Computed values

At the PBEsol level, Cl diffusion along the Σ5 (001) twist grain boundary in fcc Cu (remark: the same calculation in r2SCAN missed its lab check) shows an energy difference between substitutional Cl and the most stable state of Cl there of 0.00 eV, a ΔE(Cl_Cu–V_Cu) vs. the lowest-energy Cl configuration there of 0.10 eV and an excess energy of interstitial or interstitialcy Cl over the most favorable Cl state there of 0.57 eV.